[r²SCAN+SOC] Au6CuInSn8 in P-3m1, trigonal, aluminum-for-tin substitution (site 2 of 4), site fraction 1/24 (remark: doubtful): average DOS within approximately ±0.4 eV of the Fermi level = 0.333 states/eV per atom
[hybrid DFT (HSE06)] Ta6VMo5C2N6 in Cm, monoclinic, pair in the close arrangement: average DOS within approximately ±0.4 eV of the Fermi level = 0.345 states/eV per atom
[DFT (r2SCAN)] Ti2GaN in P63/mmc, Zr substituting for Ti, 1 in 16: average DOS within approximately ±0.4 eV of the Fermi level = 0.418 states/eV per atom
[DFT (r2SCAN)] TaWMoP3 in R3, rhombohedral, neutral vacancy on the tungsten sublattice, supercell size: 24 atoms: average DOS within approximately ±0.4 eV of the Fermi level = 0.341 states/eV per atom
[DFT (PBEsol)] La2CoCuC in P4/mmm, tetragonal, neutral vacancy on the cobalt sublattice, supercell size: 30 atoms: average DOS within approximately ±0.4 eV of the Fermi level = 0.710 states/eV per atom
[DFT (LDA)] L12 VRh3: average DOS within approximately ±0.4 eV of the Fermi level = 0.773 states/eV per atom
[rVV10] Ta3MoVSe10 in R3m, neutral Se vacancy (site 2 of 10), 45-atom cell: average DOS within approximately ±0.4 eV of the Fermi level = 0.575 states/eV per atom, spin polarization around the Fermi energy = 4.14 %, total spin moment per cell = 1.986 μ_B, highest spin moment of any atom = 0.624 μ_B
[hybrid DFT (HSE06)] B11 TiAu in P4/nmm: average DOS within approximately ±0.4 eV of the Fermi level = 0.393 states/eV per atom
[hybrid DFT (HSE06)] Ti5Ru6Zn in Immm: average DOS within approximately ±0.4 eV of the Fermi level = 0.377 states/eV per atom
[DFT (LDA)] Ca4YSe5 in I4/mmm, tetragonal: average DOS within approximately ±0.4 eV of the Fermi level = 0.177 states/eV per atom
[r²SCAN-L] Zr8Al2C3N3 in P-3m1, trigonal: average DOS within approximately ±0.4 eV of the Fermi level = 0.284 states/eV per atom
[DFT (LDA)] Hf2TaMoNb2 in Imma, orthorhombic: average DOS within approximately ±0.4 eV of the Fermi level = 1.318 states/eV per atom
[DFT (PBEsol)] VW4Ge2Si8 in Fmm2, neutral W vacancy (next to 1 Ge and 9 Si), 45-atom cell: average DOS within approximately ±0.4 eV of the Fermi level = 0.260 states/eV per atom
[hybrid DFT (HSE06)] Ti4Zr2Co5Rh in I4/mmm, tetragonal: average DOS within approximately ±0.4 eV of the Fermi level = 0.562 states/eV per atom
[hybrid DFT (HSE06)] Nb14WZn in P4/mmm, neutral Nb vacancy (site 4 of 5), 32-atom cell: average DOS within approximately ±0.4 eV of the Fermi level = 0.905 states/eV per atom
[SOGGA11] MnGaGe in P4/nmm, tetragonal, lead-for-germanium substitution, x_Pb = 12.5%: average DOS within approximately ±0.4 eV of the Fermi level = 0.675 states/eV per atom, spin polarization around the Fermi energy = -9.85 %, total spin moment per cell = 17.68 μ_B, highest spin moment of any atom = 2.347 μ_B